First-principles data

When As substituting for S (site 2 of 3) in Sn2GeS3Se3 (space group P3m1) (1 in 12) is calculated with PBEsol+D3(BJ), the theoretical energy gap between occupied and unoccupied states is 0.000 eV.

When LaNi3GaB (space group P-31m) is calculated with optB86b-vdW, the average DOS within approximately ±0.4 eV of the Fermi level is 0.652 states/eV per atom.

When MnPt3Cu (110) (space group Cmcm) (7.6 Å slab) is calculated with HSE (remark: not the ground state), the net magnetic moment μ is 0.99 μB/atom.

When a neutral Ti-on-Au antisite in Ti3Ru2Au (space group P4/mmm) (24-atom supercell) is calculated with r²SCAN, the avg. 1NN radial relaxation around the defect (+ outward, − inward) is -0.010 angstrom and the maximum host-atom displacement is 0.043 angstrom.

When a neutral missing Hf atom (site 2 of 2) in Hf4ZnInC2 (space group P-6m2) (32-atom supercell, elemental reference states) is calculated with BEEF-vdW (remark: doubtful: it includes the strain energy of another functional's geometry), the E_form is 4.64 eV.

When Ba2Al (010) (space group C2/m) (9.1 Å slab) is calculated with DFT-LDA (remark: doubtful: a label or description may not fit the structure that was computed), the work function is 2.43 eV.

We ran GGA-PBEsol on La2RuIr3 (space group P6_3/mmc) (remark: without LO-TO splitting) and found that its top zone-centre optical mode is 234 cm-1.

When a neutral missing Fe atom in CaFe2Si2 (space group I4/mmm) (25-atom supercell, elemental reference states) is calculated with HSE (remark: doubtful: it includes the strain energy of another functional's geometry), the E_form is 1.55 eV.

We ran GGA-PBEsol on a Ni substitutional on Pt (site 2 of 4) in Ti2Pt9Pd (space group P4/mmm) (on 1 of 18 sublattice sites) and found that its average DOS within approximately ±0.4 eV of the Fermi level is 0.774 states/eV per atom.

When a neutral missing Cu atom (site 1 of 4) in Au2Cu4Sn3Bi3 (space group P3m1) (36-atom supercell, elemental reference states) is calculated with GGA-PBEsol, the E_form is 0.23 eV.

We ran BEEF-vdW on Sn2Ge6Se6TeS (space group Imm2) and found that its cell volume per atom is 26.1 A^3/atom.

We ran r²SCAN on Si substituting for Al (site 2 of 3) in In2Ga3Al3P8 (space group Pm) (1 in 6) and found that its substitution energy is 2.15 eV.

We ran HSE on GdRuO4 (001) (space group P2_1/c) (3.6 Å slab) (remark: not the ground state) and found that its net magnetic moment μ is 1.33 μB/atom.

When Cs2RuCl6 (110) (space group Fm-3m) (7.2 Å slab) is calculated with r²SCAN, the net magnetic moment μ is 0.22 μB/atom.

We ran GGA-PBEsol on Hf4Si3Ge (space group Pm-3m) and found that its cell volume per atom is 18.9 A^3/atom.

When a neutral missing Ca atom in Ca2Cu3AlGe4 (space group P-4m2) (30-atom supercell, elemental reference states) is calculated with AM05 (remark: doubtful: it includes the strain energy of another functional's geometry), the E_form is 3.66 eV.

We ran PBEsol+DMFT on a neutral Al-on-Pt antisite in Mn2CoPtNi2Al2 (space group P-4m2) (32-atom supercell) and found that its largest long-lived d-shell local moment in the paramagnetic state is 3.363 μB and its max. d-shell μ_inst is 3.551 μB.

We ran GGA-PBEsol on a (100) slab of SrRhZn (around 9 Å in thickness, indices relative to the ordered structure's axes, outermost Rh exchanged for Ru) and found that its net magnetic moment μ is 0.10 μB/atom.

When PbAlO3 (space group Pm-3m) is calculated with rSCAN, the cell volume per atom is 10.5 A^3/atom.

We ran GGA-PBEsol on the (100) surface of RaMnSbF (space group P4/nmm) (6.7 Å film) (remark: not the ground state) and found that its work function is 2.50 eV.

We ran PET-MAD-S 1.6 (machine-learned potential) on ordered In0.2Ga0.8P0.2As0.8 (space group Imm2) and found that its softest optical mode frequency at q = 0 (negative if unstable) is 51.72 cm-1.

When a neutral H interstitial defect in SrMo2Si2C (space group P4/mmm) (24-atom supercell) is calculated with GGA-PBEsol, the average DOS within approximately ±0.4 eV of the Fermi level is 0.468 states/eV per atom.

We ran rev-vdW-DF2 on a Ta substitutional on Ti in TiS (space group P6_3/mmc) (on 1 of 18 sublattice sites) (remark: doubtful: it includes the strain energy of another functional's geometry) and found that its substitution energy is 1.30 eV.

When a S substitutional on O (site 2 of 2) in NaHgPO4 (space group Cmcm) (on 1 of 16 sublattice sites) is calculated with r2SCAN+D3(BJ), the substitution energy is 2.97 eV.